HfO₆Pb₂Zr (R3m, rhombohedral) (+0.8% uniaxial strain along [0001]) was studied in PBE, where its electron effective mass equals 0.37 electron masses. Br₃Cs₂Rb (I4/mmm, tetragonal) was studied in PBEsol, where its electron effective mass equals 0.36 electron masses. Within PBEsol, Al₂InN₆Sc₃ (C2, monoclinic) (-3% uniaxial strain along [001], other dimensions held) is found to have an electron effective mass of 0.44 electron masses. MoO₆W (P2₁, monoclinic) was studied in rSCAN (remark: doubtful), where its electron effective mass equals 0.54 electron masses. Within PBEsol, GeN₂OSi (Cm, monoclinic) (-2.25% biaxial strain in the (100) plane) is found to have an electron effective mass of 0.42 electron masses. C₄HfTi₃ (P-43m, cubic) was studied in PBE, where its electron effective mass equals 0.53 electron masses. Within r2SCAN, GaO₃Sc (Cm, monoclinic) (-2.4% biaxial strain in the (010) plane, other dimensions held) is found to have an electron effective mass of 0.47 electron masses. Sn3Ge3N8 (C2) (-0.5% uniaxial strain along [100]) was studied in r2SCAN, where its electron effective mass equals 0.15 electron masses. La₅O₉Y (Cm, monoclinic) (-3.6% biaxial strain in the (010) plane) was studied in PBEsol, where its electron effective mass equals 1.26 electron masses. Within mBJ, LaLiO₆Ti₂ (I-42m, tetragonal) (at 9 GPa) is found to have an electron effective mass of 0.99 electron masses. Within r2SCAN, cubic CsGeBr3 (Pm-3m) is found to have an electron effective mass of 0.12 electron masses. Within PBE, a 2D sheet of SSn (on the lattice of SnSe) (remark: doubtful: a control may not isolate what it is meant to, or may not be quite as described) is found to have an electron effective mass of 0.25 electron masses.